{"compound": "Ta₃CN₂", "space_group": "No. 8", "method": "PBEsol", "volume per atom [Å³/atom]": 11.5}